DFT results

Q: What does MACE-MPA-0 (machine-learned potential) give for neutral V_Se (3-fold site) in Ga2SSe2 (Cm, monoclinic) (30-atom supercell, referenced to the pure elements)?
A: The formation energy is 2.78 eV.

Q: What does r2SCAN+rVV10 give for a neutral Sb vacancy (site 3 of 6) in In2GaSb3 (P3m1) (36-atom cell, from the pure elements) (remark: doubtful)?
A: The formation energy is 2.69 eV.

Task: estimate the HSE06 result for a neutral Ti vacancy in ZrTi2Fe3 (P4/mmm) (54-atom cell, from the pure elements) (remark: doubtful: it includes the strain energy of another functional's geometry).
Answer: formation energy 4.64 eV

Task: estimate the r2SCAN+SOC result for neutral Ca_Ba in ordered Ba0.5Ca0.5N2 (C2, monoclinic) (24-atom supercell, referenced to the pure elements) (remark: doubtful: it includes the strain energy of another functional's geometry).
Answer: formation energy 0.34 eV

Q: What does MACE-MPA-0 (machine-learned potential) give for neutral Sc_Hf (8-fold site) in ScHf2NbO8 (I-4, tetragonal) (24-atom supercell, referenced to the pure elements)?
A: The formation energy is 2.27 eV.

Q: What does LAK give for neutral V_Y in YGaGe (P3m1, trigonal) (24-atom supercell, referenced to the pure elements) (remark: doubtful: it includes the strain energy of another functional's geometry)?
A: The formation energy is 2.54 eV.

Q: What does HSE06 give for neutral Cu_Pd (6-fold site) in Pd5CuSe8 (I-4m2, tetragonal) (28-atom supercell, referenced to the pure elements) (remark: doubtful: it includes the strain energy of another functional's geometry)?
A: The formation energy is 1.03 eV.

Task: estimate the PET-OMat-S (machine-learned potential) result for a neutral Ag vacancy in Ca2AgZn2P3 (P63/mmc) (48-atom cell, from the pure elements).
Answer: formation energy 0.09 eV

Q: What does PBEsol give for neutral V_La (next to 4 Ge and 2 I) in La6Ge3I5 (P-1, triclinic) (28-atom supercell, referenced to the pure elements)?
A: The formation energy is 4.71 eV.

Q: What does SevenNet-l3i5 (machine-learned potential) give for neutral V_Fe (site 2 of 4) in Fe7Ni (R-3m, rhombohedral) (Fe-rich case, periodic cell with 32 atoms)?
A: The formation energy is 1.42 eV.

Q: What does PET-OMat-S (machine-learned potential) give for a neutral P-on-Al antisite (site 3 of 3) in GaAl3As2P2 (Pm) (32-atom cell, from the pure elements)?
A: The formation energy is 2.87 eV.

Task: estimate the LDA result for neutral V_Bi (site 1 of 2) in Bi3InS6 (Cmc2_1, orthorhombic) (40-atom supercell, referenced to the pure elements) (remark: doubtful: it includes the strain energy of another functional's geometry).
Answer: formation energy 4.09 eV

Q: What does PBEsol give for neutral Li_i in BiCrF6 (R-3, rhombohedral) (32-atom supercell, referenced to the pure elements)?
A: The formation energy is -1.53 eV.

Task: estimate the PBEsol result for neutral Cu_Mg (13-fold site) in Mg4IrCu (P4/mmm, tetragonal) (24-atom supercell, referenced to the pure elements).
Answer: formation energy 0.79 eV

Q: What does vdW-DF-cx give for neutral V_P (next to 3 Cu) in Sr2NiCuP2 (P-6m2, hexagonal) (24-atom supercell, referenced to the pure elements) (remark: doubtful: it includes the strain energy of another functional's geometry)?
A: The formation energy is 3.55 eV.

Task: estimate the PET-OMat-S (machine-learned potential) result for neutral Ta_Hf in HfTa2Nb2 (R-3m, rhombohedral) (35-atom supercell, referenced to the pure elements).
Answer: formation energy -0.13 eV

Task: estimate the r²SCAN result for neutral V_O (next to 1 Fe and 2 Ir) in FeIrO4 (I4_1md, tetragonal) (24-atom supercell, referenced to the pure elements).
Answer: formation energy 3.13 eV

Task: estimate the SevenNet-l3i5 (machine-learned potential) result for neutral Al_Zn in Cu3ZnAl2 (Imma, orthorhombic) (24-atom supercell, referenced to the pure elements) (remark: doubtful: it relaxed to a cell whose proportions differ from the given one's by over 8%).
Answer: formation energy -0.10 eV

Q: What does PBEsol give for a neutral P vacancy (site 1 of 6) in In3Ga2AlP6 (Pm) (24-atom cell, from the pure elements)?
A: The formation energy is 2.61 eV.

Task: estimate the PET-MAD-S 1.6 (machine-learned potential) result for neutral Ge_Sn in ordered Sn0.25Ge0.75 (R-3m, rhombohedral) (Ge-rich case, periodic cell with 32 atoms).
Answer: formation energy 0.13 eV

Task: estimate the WC result for a neutral In-on-Al antisite (next to 11 Al and 1 In) in InAl8 (I4/mmm) (27-atom cell, Al-rich) (remark: doubtful: it includes the strain energy of another functional's geometry).
Answer: formation energy 0.12 eV

Q: What does r2SCAN+D3(BJ) give for neutral Ga_i in defect stannite zinc gallium selenide (35-atom supercell, referenced to the pure elements)?
A: The formation energy is 2.90 eV.

Task: estimate the r2SCAN+rVV10+SOC result for neutral V_Sc in MgSc2Hf (P4/mmm, tetragonal) (48-atom supercell, referenced to the pure elements) (remark: doubtful: it includes the strain energy of another functional's geometry).
Answer: formation energy 2.27 eV

Q: What does HSE06 give for neutral V_Ba (13-fold site) in Ba2S (P4/nmm, tetragonal) (S-rich case, periodic cell with 24 atoms) (remark: doubtful: it includes the strain energy of another functional's geometry)?
A: The formation energy is -0.99 eV.